Calculated properties

## InGaZnO4 (amorphous, quench rate = 270 K/ps), Zn atom (neighbours O at 1.89, 2.01, 2.01 and 2.14 Å; nearest metal Zn at 2.72 Å; 2.88 Å from the defect) at interstitial H (charge +1; as a hydroxyl; nearest metals In at 2.6 Å, In at 2.7 Å, In at 2.8 Å, Ga at 2.8 Å and Zn at 2.9 Å)
r²SCAN results
remark: such values missed their lab check; a learned potential made the glass; includes a lasting rearrangement of the glass
⁶⁷Zn NQCC (C_Q): -24.1 MHz
EFG tensor asymmetry: 0.79